{"formula": "SrZn2Cu3", "sg": "P6/mmm", "xc": "GGA-PBE", "remark": "doubtful: it includes the strain energy of another functional's geometry", "formation energy [eV/atom]": -0.12}
{"formula": "In5GaPSb5", "sg": "Cm", "xc": "GGA-PBE", "formation energy [eV/atom]": -0.12}
{"formula": "Janus PtSSe", "xc": "LDA", "remark": "doubtful: it includes the strain energy of another functional's geometry", "formation energy [eV/atom]": -0.47}
{"formula": "Ir4Pt2NiPdSi8", "sg": "Cm", "xc": "GGA-PBEsol", "formation energy [eV/atom]": -0.74}
{"formula": "FeCoNi", "sg": "P2/m", "xc": "GGA-PBE", "formation energy [eV/atom]": -0.03}
{"formula": "ReSTe", "sg": "F-43m", "xc": "LDA", "remark": "doubtful: it includes the strain energy of another functional's geometry", "formation energy [eV/atom]": -0.50}
{"formula": "TaNi3", "sg": "Pmmn", "xc": "GGA-PBE", "formation energy [eV/atom]": -0.36}
{"formula": "orthorhombic Sb2Se3", "sg": "Pnma", "case": "2D form, 1 layer", "xc": "vdW-DF-cx", "remark": "doubtful: it includes the strain energy of another functional's geometry", "formation energy [eV/atom]": -0.13}
{"formula": "Al2NP", "sg": "R3m", "xc": "SevenNet-l3i5+D3(BJ) (machine-learned potential)", "formation energy [eV/atom]": -0.76}
{"formula": "In3Sb3SeTe8", "sg": "Cm", "xc": "PBE+D3", "formation energy [eV/atom]": -0.25}
{"formula": "Zr2HfSnTe8", "sg": "P2/m", "xc": "PET-OMAD-S (machine-learned potential)", "remark": "doubtful: it includes the strain energy of another functional's geometry", "formation energy [eV/atom]": -0.65}
{"formula": "ordered LiBa0.5Sr0.5B3S6", "sg": "P1", "xc": "r²SCAN", "remark": "doubtful: it includes the strain energy of another functional's geometry", "formation energy [eV/atom]": -1.07}
{"formula": "HfNbTi2O8", "sg": "P422", "xc": "rev-vdW-DF2", "remark": "doubtful: it includes the strain energy of another functional's geometry", "formation energy [eV/atom]": -3.16}
{"formula": "Na3AsSe3", "sg": "P2_13", "xc": "PBE+D3", "remark": "doubtful: it includes the strain energy of another functional's geometry", "formation energy [eV/atom]": -0.89}
{"formula": "Tl3Br2I", "sg": "P-6m2", "xc": "WC", "remark": "doubtful: it includes the strain energy of another functional's geometry", "formation energy [eV/atom]": -0.81}
{"formula": "ordered BaSe0.25S0.75", "sg": "Pm-3m", "xc": "PBEsol+D3", "formation energy [eV/atom]": -2.15}
{"formula": "skippenite (Bi2Se2Te)", "sg": "R-3m", "case": "2D form, 1 layer", "xc": "MACE-MPA-0+D3(BJ) (machine-learned potential)", "formation energy [eV/atom]": -0.28}
{"formula": "ordered Al0.5In0.5As0.25Sb0.75", "sg": "Cmm2", "xc": "PBE+D3(BJ)", "formation energy [eV/atom]": -0.09}
{"formula": "Zr3Ge3N8", "sg": "C2", "xc": "GGA-PBE", "formation energy [eV/atom]": -0.63}
{"formula": "IrRhZnGe", "sg": "F-43m", "xc": "PET-OMat-S (machine-learned potential)", "formation energy [eV/atom]": -0.34}
{"formula": "SiSeS", "case": "sheet", "xc": "GGA-PBEsol", "remark": "doubtful: it includes the strain energy of another functional's geometry", "formation energy [eV/atom]": -0.53}
{"formula": "LiAuI4", "sg": "P21/c", "case": "sheet, 1 layer", "xc": "PBE+D3(BJ)", "formation energy [eV/atom]": -0.64}
{"formula": "NbW3S4Se4", "sg": "Cm", "case": "sheet, 1 layer", "xc": "rev-vdW-DF2", "formation energy [eV/atom]": -0.75}
{"formula": "Hf3Zr3N6SO2", "sg": "Cm", "xc": "r²SCAN", "formation energy [eV/atom]": -2.21}